* gamma-Ni31Si12: BLYP lattice constant a 6.770 Å, lattice constant c 12.564 Å; vs lab value: a = 6.667, c = 12.277 Å (γ, Ni31Si12 type)